Computed values

a freestanding HfO2 membrane with (011) faces and 8 cation layers, derived from the monoclinic P21/c polymorph (uncapped, biaxial strain: -3%) was studied in r²SCAN+rVV10 (remark: this method missed its lab check), where its change from the bulk in the spacing between cation layers 1 and 2 (counted from the surface, mean of both faces) equals -7.4 %, its change from the bulk in the spacing between cation layers 2 and 3 (counted from the surface, mean of both faces) equals 0.3 %, its change from the bulk in the spacing between cation layers 3 and 4 (counted from the surface, mean of both faces) equals 1.1 % and its change from the bulk in the spacing between cation layers 4 and 5 (counted from the surface, mean of both faces) equals -0.1 %.
a free-standing (112) film of 4 cation layers cut from tetragonal (P42/nmc) ZrO2 (indexed on a 3.6 × 3.6 × 5.2 Å cell, bare) was studied in r²SCAN+rVV10 (remark: this method missed its lab check; the film left that phase as it relaxed, and what it became depends on the search), where its change from the bulk in the spacing between cation layers 1 and 2 (counted from the surface, mean of both faces) equals -36.0 % and its change from the bulk in the spacing between cation layers 2 and 3 (counted from the surface, mean of both faces) equals 42.0 %.
a free-standing (011) film of 7 cation layers cut from monoclinic (P21/c) Hf0.5Zr0.5O2 (Hf and Zr in alternate planes, bare) was studied in r²SCAN+rVV10 (remark: this method missed its lab check), where its change from the bulk in the spacing between cation layers 1 and 2 (counted from the face with the higher vacuum level) equals -5.4 %, its change from the bulk in the spacing between cation layers 2 and 3 (counted from the face with the higher vacuum level) equals 1.8 %, its change from the bulk in the spacing between cation layers 3 and 4 (counted from the face with the higher vacuum level) equals 0.6 %, its change from the bulk in the spacing between cation layers 4 and 5 (counted from the face with the higher vacuum level) equals -2.4 %, its change from the bulk in the spacing between cation layers 5 and 6 (counted from the face with the higher vacuum level) equals 5.5 % and its change from the bulk in the spacing between cation layers 6 and 7 (counted from the face with the higher vacuum level) equals -16.5 %.